Within WC, La2Rh (Pnnm) is found to have a computed Eg of 0.0 eV.
ZrSSe (P21/m, #11) (+1.5% equibiaxial strain in (100), other strain components zero) was studied in optPBE-vdW, where its wavenumber of the lowest-lying optical phonon at the Brillouin zone centre (negative if imaginary) equals 59.11 cm^-1.
Within PBEsol, Pb3ZnS3Se (P3m1, #156) is found to have a directional harmonic mean hole mass ⟨1/mh*⟩⁻¹ of 0.631 m_e.
Within HSE06, LaCo2GeP (I4mm) is found to have a computed Eg of 0.0 eV.
Within HSE06, Zr3TiAg4In4 (P-43m, #215) is found to have a ρ_calc of 7.585 g cm⁻³, a mean nearest-neighbor separation of 2.767 angstrom, a cell length a of 6.426 angstrom, an average distance from Zr to its 4 nearest neighbors of 2.800 angstrom and an average distance from Ti to its 4 nearest neighbors of 2.733 angstrom.
RuCo2Ag (P3m1, #156) was studied in OFR2, where its density of electronic states g(E) within roughly 0.2 eV on either side of the Fermi level equals 0.879 states/eV per atom, its Fermi velocity averaged over the Fermi surface equals 3.241 10⁵ m/s, its DOS spin polarization near EF equals -11.22 % and its maximum spin magnetic moment on a single atom equals 1.761 μ_B.
Sr3Se2Te (P-3m1, #164) was studied in PET-OMAD-S (machine-learned potential), where its C44 equals 33.85 GPa, its VRH Poisson's ratio equals 0.239, its longitudinal sound speed in the polycrystalline material equals 3.950 km/s, its transverse sound velocity vt of the polycrystalline aggregate equals 2.313 km/s and its elastic Debye temperature θD equals 241.2 K.
Al3NPSb (P3m1, #156) was studied in PBEsol, where its C44 equals 20.67 GPa, its unscreened plasma energy averaged over polarisation directions equals 3.722 eV, its ab-plane unscreened plasma frequency equals 4.074 eV, its orientationally averaged ρλ figure of merit equals 24.50 10⁻¹⁶ Ω m², its (ρλ)_ab equals 21.38 10⁻¹⁶ Ω m² and its c-axis resistivity–mean free path product equals 34.60 10⁻¹⁶ Ω m².
Within HSE06, ScZrRuCo (P4mm) (-2.4% biaxial strain in the (100) plane) is found to have a computed Eg of 0.0 eV.
Ni5InP (P4/mmm, #123) was studied in PET-OMat-S (machine-learned potential), where its wavenumber of the lowest-lying optical phonon at the Brillouin zone centre (negative if imaginary) equals 123.3 cm^-1.
Within r2SCAN+rVV10, HfPdCuGa (F-43m, #216) is found to have a volume of 15 Å³ per atom.
KGeH3 (P21/m, #11) was studied in PET-MAD-S 1.6 (machine-learned potential), where its Hill shear modulus equals 7.16 GPa, its Young's modulus (Voigt–Reuss–Hill average) equals 17.53 GPa, its VRH Poisson's ratio equals 0.223, its longitudinal sound speed in the polycrystalline material equals 3.027 km/s, its transverse sound velocity vt of the polycrystalline aggregate equals 1.807 km/s and its elastic Debye temperature θD equals 229.9 K.
MnMoF6 (R-3) was studied in PBEsol, where its C13 equals 14.69 GPa, its C33 equals 51.01 GPa, its C44 equals 30.40 GPa, its maximum spin magnetic moment on a single atom equals 4.226 μ_B, its VRH Poisson's ratio equals 0.059 and its longitudinal sound speed in the polycrystalline material equals 3.176 km/s.
GaAl3N4 (P-4m2) (+1% biaxial strain in the (100) plane) was studied in r2SCAN (remark: doubtful: the pseudopotential, basis or grid may have caused an error), where its wavenumber of the lowest-lying optical phonon at the Brillouin zone centre (negative if imaginary) equals 182.5 cm^-1.
Within HSE06, ordered Al0.75Ga0.25Sb (P-43m, #215) (remark: doubtful: it includes the strain energy of another functional's geometry) is found to have an excess enthalpy over a mechanical mixture of F-43m GaSb and F-43m AlSb of 1.544 meV atom⁻¹.
CdZn3Hg2S5Se (Cm) (on the lattice of MgZn3Hg2S5Se) was studied in HSE06, where its computed Eg (direct) equals 1.452 eV.
Sc2ZrNbGe2 (P-4m2, #115) was studied in HSE06, where its incompressibility equals 110 GPa.
Zr2TiAu (P4/mmm, #123) was studied in HISS, where its incompressibility equals 125 GPa.
Within PET-OMat-S (machine-learned potential), rock-salt CaSe (Fm-3m) (+1.5% uniaxial strain along [111], other dimensions held) is found to have an energy difference ΔE with respect to the unstrained lattice of 1.545 meV atom⁻¹ and a uniaxial stress σ (positive in tension) of 1.243 GPa.
YScSbAsO8 (I-4m2, #119) was studied in LDA (remark: doubtful: it includes the strain energy of another functional's geometry), where its heat of formation equals -2.6 eV per atom.
TlTaF6 (Fm-3m, #225) was studied in LDA (remark: without LO-TO splitting), where its highest optical phonon frequency at Γ equals 698 cm^-1.
Within PBEsol, PdIn2 (R-3m, #166) (remark: doubtful: the cell is unstable against strain in DFT) is found to have a C11 of 77.38 GPa, a C12 of 68.39 GPa, a C13 of 65.12 GPa, a C33 of 139.2 GPa and a C44 of -18.30 GPa.
Within revTPSS, MgZnY (P-62m, #189) is found to have a volume of 23 Å³ per atom.
ZnCdHg2S4 (I-4) was studied in Stillinger-Weber (force field), where its incompressibility equals 66 GPa.
Within HSE06+BSE, CaAl2Si2O8 (P-3, #147) is found to have an EB of the lowest-lying direct exciton of 0.965 eV, an energy of the first bright exciton of 5.909 eV and an index of refraction n at a wavelength of 589 nm accounting for electron-hole attraction of 1.676. Experimentally, CaAl2Si2O8 (anorthite, P-1) has a refractive index of 1.585 (average index).
Mg5CdO6 (P-3m1, #164) was studied in r2SCAN (remark: without LO-TO splitting), where its highest optical phonon frequency at Γ equals 676 cm^-1.
Within PBEsol, Sr2AlAsO6 (Fm-3m, #225) is found to have an elastic Debye temperature θD of 702.4 K.
Within r2SCAN+D3(BJ), RbTaOIBr3 (P1, #1) is found to have a volume of 30 Å³ per atom.
Within GFN1-xTB (tight binding), Al2B6N5P3 (P3m1, #156) is found to have a volume of 10 Å³ per atom.
Co2Si (P-62m) was studied in LDA, where its net spin moment equals 0.5 μ_B/atom.
Within PBEsol, Ag2HgSnS4 (I-42m, #121) is found to have a C44 of 22.17 GPa, a max. Γ phonon freq. (computed cell) of 326.4 cm^-1, a VRH Poisson's ratio of 0.386, a longitudinal sound speed in the polycrystalline material of 3.783 km/s, a transverse sound velocity vt of the polycrystalline aggregate of 1.633 km/s and an elastic Debye temperature θD of 190.6 K.
MgCd3S3Se (P3m1) (-2.4% biaxial strain in the (0001) plane) was studied in r2SCAN, where its volume equals 25 Å³ per atom.